Q: What does r²SCAN give for intermetallic V3MoRu2 [P4/mmm, no. 123]?
A: The elastic stiffness C11 is 432 GPa, the elastic stiffness C12 is 174 GPa, the elastic stiffness C13 is 163 GPa, the elastic stiffness C33 is 428 GPa, the elastic stiffness C44 is 97.3 GPa and the elastic stiffness C66 is 97.7 GPa.

Q: What does r²SCAN give for olivine-type lithium magnesium phosphate?
A: The elastic stiffness C11 is 175 GPa, the elastic stiffness C12 is 59.1 GPa, the elastic stiffness C13 is 50.9 GPa, the elastic stiffness C22 is 186 GPa, the elastic stiffness C23 is 38.6 GPa and the elastic stiffness C33 is 219 GPa.

Q: What does r²SCAN give for intermetallic Y2IrSn [P21/m, no. 11]?
A: The elastic stiffness C11 is 137 GPa, the elastic stiffness C12 is 53.4 GPa, the elastic stiffness C13 is 38.2 GPa, the elastic stiffness C22 is 131 GPa, the elastic stiffness C23 is 80.4 GPa and the elastic stiffness C33 is 107 GPa.

Q: What does r²SCAN give for Sc2CoZn [Cmcm]?
A: The elastic stiffness C44 is 44.6 GPa, the elastic stiffness C55 is 61.9 GPa and the elastic stiffness C66 is 66.3 GPa.